DFT results

## bare ruthenium(0001) versus amorphous HfO₂, OH coverage 6.7 nm⁻², initial uptake of (cyclopentadienyl)tris(dimethylamido)hafnium after the inhibitor N,N-dimethylaniline (100 Pa; a layer with a one-molecule gap in each cell wherever it stays), partial pressure of the precursor: 10 Pa
transition-state theory on rev-vdW-DF2//r2SCAN+rVV10 (no better than guessing on published processes) results
remark: this method missed its lab check on sticking probabilities; first steps on ideal surfaces, not a film's selectivity; one patch of a glass that a learned potential made; this approach missed its lab check on selectivity; uptake on Ru(0001) may be too high
lg of the substrate-to-substrate uptake rate ratio, Ru(0001) divided by HfO₂, T = 150 °C: 0.0
lg of the substrate-to-substrate uptake rate ratio, Ru(0001) divided by HfO₂, T = 250 °C: -0.2
lg of the substrate-to-substrate uptake rate ratio, Ru(0001) divided by HfO₂, T = 350 °C: -1.1